{"formula": "tetragonal SnZn₂Sb₂ (100)", "sg": "#108", "case": "t_film = 16.6 Å", "xc": "DFT-HSE06", "computed electronic band gap [eV]": 0.00}
{"formula": "ilmenite CdSnO3", "sg": "R-3", "case": "S substituting for O, 1 in 24", "xc": "DFT-HSE06", "computed largest energy gap near the Fermi level [eV]": 2.170, "computed energy of the lowest unoccupied state relative to the highest occupied state [eV]": 2.170, "lab value": "undoped CdSnO3 (ilmenite, R-3): band gap 3.07 eV"}
{"formula": "MgAl2GeN4", "sg": "I-42m", "xc": "PBEsol+D3(BJ)", "computed minimum direct band gap [eV]": 3.326}
{"formula": "monoclinic TiCu₂Al₃", "sg": "#6", "case": "neutral copper vacancy (11-fold site), 24-atom cell, chemical potentials of the pure elements", "xc": "MS-B86bl", "remark": "doubtful: it includes the strain energy of another functional's geometry", "ΔEf [eV]": 1.56}
{"formula": "ordered In₀.₅Ga₀.₅P₀.₇₅As₀.₂₅", "case": "(11-20) film, thickness: approx. 10 Å, indexing: ordered cell", "xc": "DFT-HSE06", "computed minimum direct band gap [eV]": 2.011}
{"formula": "wurtsalt ZnZrN2", "sg": "P3m1", "case": "(11-20) surface, 8.2 Å film", "xc": "DFT-HSE06", "surface energy γ [J/m²]": 1.57}
{"formula": "monoclinic Ag₇Cu₂ (100)", "sg": "#12", "case": "t_film = 13.0 Å", "xc": "DFT-r2SCAN", "DOS within ~0.2 eV of EF [states/eV per atom]": 0.287}
{"formula": "CsMgI3", "sg": "P63/mmc", "case": "(10-10) surface, 14.1 Å film", "xc": "DFT-HSE06", "surface energy γ [J/m²]": 0.06}
{"formula": "Mo2SSe2Te", "sg": "P3m1", "xc": "B3LYP", "computed largest energy gap near the Fermi level [eV]": 1.355, "computed energy of the lowest unoccupied state relative to the highest occupied state [eV]": 1.355}
{"formula": "tetragonal TiW₂Mn (100)", "sg": "#129", "case": "t_film = 8.6 Å", "xc": "DFT-r2SCAN", "remark": "doubtful: a missing or small moment may come from starting with too little spin, or none", "DOS within ~0.2 eV of EF [states/eV per atom]": 0.828}
{"formula": "tetragonal In₄SbSe₃", "sg": "#139", "xc": "DFT-HSE06", "DOS within ~0.2 eV of EF [states/eV per atom]": 0.325}
{"formula": "tetragonal Fr₂PoCl₄Br₂ (101)", "sg": "#139", "case": "t_film = 12.4 Å", "xc": "DFT-HSE06", "surface energy γ [J/m²]": 0.05}
{"formula": "cubic ZrNi₄In", "sg": "#216", "case": "substitutional tin impurity at the indium site, Sn doping level: 12.5%", "xc": "DFT-HSE06", "DOS within ~0.4 eV of EF [states/eV per atom]": 0.584}
{"formula": "hexagonal MoIr₃", "sg": "#194", "case": "substitutional tantalum impurity at the molybdenum site, 1 out of 6", "xc": "DFT-r2SCAN", "DOS within ~0.4 eV of EF [states/eV per atom]": 0.556}
{"formula": "orthorhombic CaPtH₄ (100)", "sg": "#71", "case": "t_film = 11.6 Å", "xc": "DFT-r2SCAN", "electron affinity χ [eV]": 3.60}
{"formula": "Sc2Rh4ZnIn", "sg": "C2/m", "xc": "DFT-HSE06", "computed electronic band gap [eV]": 0.00}
{"formula": "tetragonal W₂MoGe₂Si₄", "sg": "#107", "xc": "DFT-PBEsol", "bulk modulus K [GPa]": 214}
{"formula": "hexagonal Ti₅Ta (101̄0)", "sg": "#189", "case": "t_film = 4.3 Å", "xc": "DFT-HSE06", "remark": "doubtful: it includes the strain energy of another functional's geometry", "surface energy γ [J/m²]": 2.04}
{"formula": "rhombohedral KMg₂Cd₂As₃ (112̄0)", "sg": "#166", "case": "t_film = 6.6 Å", "xc": "DFT (LDA)", "electron affinity χ [eV]": 4.00}
{"formula": "orthorhombic CoGeTe (001)", "sg": "#61", "case": "t_film = 16.5 Å", "xc": "r²SCAN+rVV10", "electron affinity χ [eV]": 4.78}
{"formula": "monoclinic Y₄CNS₂", "sg": "#10", "xc": "OFR2", "DOS within ~0.4 eV of EF [states/eV per atom]": 0.236}
{"formula": "triclinic InGa₅Sb₆", "sg": "#1", "case": "neutral antisite gallium on the antimony sublattice (site 3 of 6), 24-atom cell, chemical potentials of the pure elements", "xc": "SevenNet-l3i5 (machine-learned potential)", "ΔEf [eV]": 0.53}
{"formula": "orthorhombic PdSnS", "sg": "#29", "xc": "vdW-DF-cx", "computed energy of the lowest unoccupied state relative to the highest occupied state [eV]": 0.016}
{"formula": "trigonal Sn₃Ge₃Se₅Te", "sg": "#156", "case": "neutral tin vacancy (site 1 of 3), 36-atom cell, chemical potentials of the pure elements", "xc": "DFT-r2SCAN", "ΔEf [eV]": 1.02}